NiCuGaAl (F-43m) by DFT-LDA → density of states within about 0.2 eV of the Fermi level 0.220 states/eV per atom, mean Fermi velocity 10.89 10⁵ m/s
NbRu2Zn (Fm-3m) by LAK → density of states within about 0.2 eV of the Fermi level 0.799 states/eV per atom, mean Fermi velocity 3.844 10⁵ m/s
Co3Ni2 (P4/mmm) by DFT (PBEsol) → density of states within about 0.2 eV of the Fermi level 1.112 states/eV per atom, spin polarisation near the Fermi level -72.58 %, shear modulus (Hill average) 120.8 GPa, Young's modulus (Hill average) 310.2 GPa, elastic constant C11 443.5 GPa, elastic constant C12 95.32 GPa
RbAuF4 (rubidium tetrafluoroaurate) (P4/mmm), at 10 GPa by DFT (PBEsol) → density of states within about 0.2 eV of the Fermi level 0.145 states/eV per atom
Hf2NbGa (Cmcm), in the Hf2NbAl lattice by HISS → density of states within about 0.2 eV of the Fermi level 0.627 states/eV per atom
Si5GeC4 (Imm2), uniaxial strain ε = +2% along [100] by DFT (PBEsol) → density of states within about 0.2 eV of the Fermi level 0.093 states/eV per atom, energy relative to the unstrained cell 1.775 meV/atom, uniaxial stress, positive in tension 2.139 GPa
Ir2Ni (P-3m1) by WC → density of states within about 0.2 eV of the Fermi level 1.309 states/eV per atom, mean Fermi velocity 3.924 10⁵ m/s
Mo3Re5 (P4/mmm) by PBEsol+SOC → density of states within about 0.2 eV of the Fermi level 0.900 states/eV per atom
Sn2GeN (P63/mmc) by DFT (PBEsol) → density of states within about 0.2 eV of the Fermi level 0.376 states/eV per atom
La4Ir3Zn (Pmm2), uniaxial strain ε = +4.5% along [100] by vdW-DF-cx → density of states within about 0.2 eV of the Fermi level 0.676 states/eV per atom
Nb2Se (P4/nmm), (001) in-plane biaxial strain of +2%, no out-of-plane cell relaxation by HSE06+D3(BJ) → density of states within about 0.2 eV of the Fermi level 0.418 states/eV per atom, energy relative to the unstrained cell 17.77 meV/atom, mean in-plane stress, positive in tension 8.163 GPa
KRuO3 (P21/m) by AM05 → density of states within about 0.2 eV of the Fermi level 0.675 states/eV per atom, spin polarisation near the Fermi level 35.34 %, largest spin moment on one atom 0.506 μB
CrFe5Al4 (P4/mmm) by DFT (PBEsol) → density of states within about 0.2 eV of the Fermi level 1.014 states/eV per atom, spin polarisation near the Fermi level -53.10 %, largest spin moment on one atom 0.691 μB, magnetocrystalline anisotropy (positive for an easy axis) -0.003 meV/atom, magnetocrystalline anisotropy per volume (positive for an easy axis) -0.048 MJ/m³, orbital moment of the most magnetic element 0.021 μB
TiCo2Si6 (P-3m1) by OFR2 → density of states within about 0.2 eV of the Fermi level 0.356 states/eV per atom
SrLa2Cu3Ag3 (P-62m), +1.6% [11-20] uniaxial strain, lateral dimensions fixed by TASK → density of states within about 0.2 eV of the Fermi level 0.572 states/eV per atom
Ni7Si (Fm-3m) by DFT (PBEsol) → density of states within about 0.2 eV of the Fermi level 1.286 states/eV per atom, spin polarisation near the Fermi level -61.21 %, largest spin moment on one atom 0.563 μB
NbMoCo6 (P4/mmm) by OFR2 → density of states within about 0.2 eV of the Fermi level 0.963 states/eV per atom, spin polarisation near the Fermi level -26.94 %, largest spin moment on one atom 1.243 μB
Rh5Ge (C2/m), (001) in-plane biaxial strain of +3%, no out-of-plane cell relaxation by r2SCAN meta-GGA → density of states within about 0.2 eV of the Fermi level 1.239 states/eV per atom, energy relative to the unstrained cell 41.58 meV/atom, mean in-plane stress, positive in tension 14.73 GPa
VHfS2Se2 (C2/m) by DFT-LDA → density of states within about 0.2 eV of the Fermi level 0.534 states/eV per atom, spin polarisation near the Fermi level 81.57 %, largest spin moment on one atom 1.157 μB
Ag9Cu (C2/m), uniaxial strain ε = +2% along [001] by optB88-vdW → density of states within about 0.2 eV of the Fermi level 0.241 states/eV per atom
VSnS2Se2 (P-3m1) by r²SCAN+rVV10 → density of states within about 0.2 eV of the Fermi level 0.279 states/eV per atom, spin polarisation near the Fermi level 85.11 %, largest spin moment on one atom 1.384 μB
Ba2IrO4 (I4/mmm), +1% biaxial strain in the (001) plane by DFT (PBEsol) → density of states within about 0.2 eV of the Fermi level 0.547 states/eV per atom, energy relative to the unstrained cell 2.662 meV/atom, mean in-plane stress, positive in tension 2.808 GPa
CaSiSe3 (Pm-3m) by HSE06 hybrid DFT → density of states within about 0.2 eV of the Fermi level 0.363 states/eV per atom
Ti2Ni2Zn3 (C2/m), in the Hf2Ni2Zn3 lattice by vdW-DF-cx → density of states within about 0.2 eV of the Fermi level 0.711 states/eV per atom
NbIr3Ga2 (P4/mmm), at 5 GPa by HSE06 hybrid DFT → density of states within about 0.2 eV of the Fermi level 0.219 states/eV per atom, elastic constant C13 216.5 GPa, elastic constant C33 435.5 GPa, elastic constant C44 145.0 GPa
HfTe (P-6m2) by DFT (PBEsol) → density of states within about 0.2 eV of the Fermi level 0.117 states/eV per atom
MoMn2B4 (Immm) by SCAN+rVV10 → density of states within about 0.2 eV of the Fermi level 0.314 states/eV per atom, spin polarisation near the Fermi level -21.88 %, largest spin moment on one atom 2.393 μB
NbRu4Al3 (Cmmm), (100) plane strained biaxially by -0.8% by rMS-RPBEl → density of states within about 0.2 eV of the Fermi level 0.430 states/eV per atom
Si2C3 (R3m), at 2 GPa by r2SCAN meta-GGA → density of states within about 0.2 eV of the Fermi level 0.054 states/eV per atom
In2SnC (P63/mmc) by optPBE-vdW → density of states within about 0.2 eV of the Fermi level 0.335 states/eV per atom
Ti2CoSb (P21/m) by r2SCAN meta-GGA → density of states within about 0.2 eV of the Fermi level 0.693 states/eV per atom, shear modulus (Hill average) 59.90 GPa, Young's modulus (Hill average) 154.9 GPa, Poisson's ratio (Hill average) 0.293, longitudinal speed of sound in a polycrystal 5.502 km/s, transverse speed of sound in a polycrystal 2.975 km/s
CaPt2Au4 (I4/mmm), +2.4% uniaxial strain along [110], other dimensions held by DFT (PBEsol) → density of states within about 0.2 eV of the Fermi level 0.415 states/eV per atom, energy relative to the unstrained cell 7.383 meV/atom, uniaxial stress, positive in tension 5.128 GPa